Formula & Space group & Case & Theory & Remark & Result & experimental value \\
\hline
BiSnBS4 & P21 & Sb on Sn's site, in the growth that favours it most & r2SCAN+rVV10 with HSE06 band edges & - & E_form at the VBM (q = +1) -0.61 eV; E_form at the VBM (q = -1) 2.37 eV & - \\
Ru2Ge3 & P-4c2, no. 116 & (001) slab, terminated by a half layer of Ru over 2 Ge & r²SCAN & - & tensile surface stress τ averaged over in-plane directions -0.6 N/m & - \\
B-type Sc2O3 & C2/m & Zr on Sc's site, site 4i at 0.14 0 0.49 & HSE06 & further charges may be stable & (1+/0) charge transition level above the VBM 4.81 eV; donor ionization energy (1+/0) 0.42 eV & - \\
Eu(BH4)2 & Pbcn & (001) surface, ending in H over H, from the bulk band edges & r²SCAN & - & conduction band minimum below the vacuum level 2.5 eV & - \\
BaZrxNb1−xO3 (x = 0.5) & Pm-3m, no. 221 & random mixed crystal & r²SCAN & - & mean Zr–O NN distance 2.10 Å; mean Nb–O NN distance 2.05 Å & - \\
Sr2Al6O11 & Pnnm, no. 58 & (010) slab, terminated by 2 Al over O, from the bulk band edges & r²SCAN & - & conduction band minimum below the vacuum level 1.7 eV & - \\
Cu2AlBSe4 & I-4, no. 82 & Al-on-B antisite (AlB), Δμ at the growth limit of lowest defect ΔHf & r2SCAN with HSE06 band edges & - & E_form at the VBM (q = 0) 0.05 eV; E_form at the VBM (q = -2) 5.79 eV & - \\
Pb5ZrTi4O15 & Cmm2 & (150) surface, ending in ZrTi4O10 over Pb5O5, from the bulk band edges & HSE06 & - & conduction band minimum below the vacuum level 2.7 eV & - \\
Y4MgZn3 & Pmmm & (001) surface, ending in YMg over Zn and, on the other side, ending in Zn over Y & r²SCAN & - & average surface energy of the two slab faces 1.08 J m-2; directionally averaged mean tensile surface stress f 1.0 N/m & - \\
L12 Mn3Ge & Pm-3m, no. 221 & neutral Mn vacancy (VMn), Mn-rich & r²SCAN & - & energy of formation 1.1 eV & - \\
rock-salt HfC & Fm-3m & (111) surface, ending in half a plane of Hf over C & r²SCAN & - & work function Φ 2.9 eV & HfC (Fm-3m): work function = 3.47 eV (298 K) \\
rhombohedral CuTi2S4 & - & (01-12) slab, terminated by S over S and Cu & r²SCAN & - & work function Φ 4.9 eV & - \\
Ba3Hf2O7 & I4/mmm, no. 139 & Hf vacancy (VHf) & r2SCAN with HSE06 band edges & - & ZPL of the conduction-band-to-defect transition (initial charge state -3) 3.18 eV; relaxation energy E_rel (electron capture, initial charge -3) 0.86 eV; mean phonon energy Eph for capture of an electron by the -3 charge state 37 meV; lower bound on the HR factor for electron capture at charge -3 23.0; classical ΔEb for nonradiative electron capture at charge -3 1.57 eV; luminescence band maximum for radiative capture of an electron by the defect with charge -3 2.32 eV & - \\
AgGaP2Se6 & P-31c, no. 163 & As-on-Se substitution (AsSe) & r2SCAN+rVV10 with HSE06 band edges & - & emission bandwidth at 300 K for hole capture by a center of charge -1 0.26 eV & - \\
Cu2MgGeSe4 & I-42m, no. 121 & (101) slab, terminated by a half layer of Mg over Se, from the bulk band edges & HSE06 & - & valence band maximum below the vacuum level 5.8 eV & - \\
potassium beryllium phosphate & Pna21, no. 33 & F-on-O substitution (FO), Wyck. 4a, frac. coords. 0.01 0.59 0.01 & r2SCAN with HSE06 band edges & - & emission bandwidth at 300 K for hole capture by a center of charge -1 0.92 eV & - \\
B33 HfNi & - & (021) slab, terminated by a half layer of Ni over Hf & r²SCAN & - & work function Φ 4.2 eV & - \\
TaxHf1−xAl3 (x = 0.5) & I4/mmm, no. 139 & random mixed crystal & r²SCAN & - & E_mix 1.4 meV atom⁻¹; ΔH_mix/[x(1 − x)] 0.022 eV per shared site; volumetric mass density 6.64 g/cm3; relative excess volume V^E/V_Vegard -0.1 % & - \\
ThH2I2 & R-3m, no. 166 & - & HSE06 & - & theoretical single-layer band gap 3.08 eV & - \\
AsS2 & P-1 & (-111) surface, ending in AsS over S & r2SCAN+rVV10 & - & tensile surface stress τ averaged over in-plane directions 0.0 N/m & - \\
ordered In0.5Al0.5P & I-42d, no. 122 & vanadium-on-In substitution, Δμ at the growth limit of lowest defect ΔHf & r2SCAN with HSE06 band edges & - & E_form at the VBM (q = +2) 1.34 eV; E_form at the VBM (q = +1) 1.20 eV; E_form at the VBM (q = 0) 1.48 eV; E_form at the VBM (q = -1) 3.38 eV; E_form at the VBM (q = -2) 6.23 eV & - \\
Nb2NiSe4S2 & C2/m, no. 12 & - & r2SCAN+rVV10 & - & overall nucleus-to-nucleus thickness of the 2D sheet 3.78 Å; centre-to-centre layer separation in the crystal 6.20 Å; shortest interlayer contact 3.49 Å & - \\
barium closo-dodecaborate & P31c, no. 159 & (11-20) slab, terminated by a half layer of H over a half layer of H, a half layer of H, B, BH, B, a half layer of H and B, from the bulk band edges & r²SCAN & - & conduction band minimum below the vacuum level 1.7 eV & - \\
Ca2P2Se6 & P21/c, no. 14 & (100) slab, terminated by Se over Se and Ca & r²SCAN & - & energy of occupied surface states above the valence band maximum 0.11 eV; tensile surface stress τ averaged over in-plane directions 0.0 N/m & - \\
Mn3Nb(PO4)4 & P1, no. 1 & (101) slab, terminated by 2 O over O, from the bulk band edges & r2SCAN+U & - & valence band maximum below the vacuum level 7.1 eV & - \\
beta-gallia & - & neutral Ga vacancy (VGa), Wyckoff 4i, x = 0.09, y = 0, z = 0.29, gallium-rich growth & r²SCAN & - & formation energy before relaxation 10.30 eV; net moment change 1 μB & - \\
barium tetragermanate & P321, no. 150 & Fe-on-Ge substitution (FeGe), Wyck. 1a, frac. coords. 0 0 0 & r2SCAN with HSE06 band edges & further charges may be stable & emission bandwidth at 300 K for electron capture by a center of charge +1 0.59 eV & - \\
SrAu2O4 & I41/a, no. 88 & F-on-O substitution (FO) & r2SCAN with HSE06 band edges & further charges may be stable & (1+/0) charge transition level above the VBM 1.89 eV; donor ionization energy (1+/0) 1.36 eV; acceptor ionization energy (0/1-) 2.63 eV; (0/1-) charge transition level below the CBM 0.63 eV & - \\
ordered AlSb0.125As0.875 & F-43m, no. 216 & (110) slab, terminated by Al4SbAs3 over Al4As4, from the bulk band edges & HSE06 & - & valence band maximum below the vacuum level 5.6 eV & - \\
RbLiO & Pnma, no. 62 & (102) slab, terminated by Li over Rb, from the bulk band edges & r²SCAN & - & conduction band minimum below the vacuum level -0.1 eV & - \\
Ag2Ga2TeS3 & C2, no. 5 & S vacancy (VS), 4c (0.25, 0.71, 0.7) & r2SCAN with HSE06 band edges & further charges may be stable & unpaired-spin count for q = +2 0.00; unpaired-spin count for q = 0 0.00; unpaired-spin count for q = -1 1; unpaired-spin count for q = -2 0.00 & - \\
Sr3WN4 & Pmn21 & - & r2SCAN with HSE06 band edges & - & p-type pinning level above the valence band edge 0.38 eV; n-type doping limit below the CBM -0.40 eV & - \\